Computed values

5-layer stack of MoS2 in AbA BcB CbC AcA CbC stacking, stacking written from the bottom layer up, anion sites capitalized
functional: rev-vdW-DF2
remark: not checked against measurements
change in average atomic-site electrostatic potential from layer 1 to layer 2 (numbered from the bottom up): -53.0 mV
change in average atomic-site electrostatic potential from layer 2 to layer 3 (numbered from the bottom up): 0.1 mV
change in average atomic-site electrostatic potential from layer 3 to layer 4 (numbered from the bottom up): 61.9 mV
change in average atomic-site electrostatic potential from layer 4 to layer 5 (numbered from the bottom up): -70.1 mV

a-SiO2 with an OH site density of 4.1 sites/nm², Mo(CO)6 adsorbed on a full inhibitor layer of 2,2,6,6-tetramethyl-3,5-heptanedione (enol) (bound by Hthd + OH* → C11H19O2* + H2O; 1.4 per nm²), less one molecule per cell,, slab cell with a surface area of 1.45 nm²
functional: transition-state theory on r2SCAN+rVV10
remark: not checked against measurements; one patch of a glass that a learned potential made; the slab has a lower form; with estimated vibrations
Arrhenius E_des for intact molecular desorption at 250 °C: 0.73 eV
lg(A/s⁻¹) for desorption of the undissociated molecule, T = 250 °C: 16.4
log10 of the first-order rate constant for molecular desorption in s⁻¹ at 150 °C: 7.7
log10 of the first-order rate constant for molecular desorption in s⁻¹ at 250 °C: 9.4
log10 of the first-order rate constant for molecular desorption in s⁻¹ at 350 °C: 10.5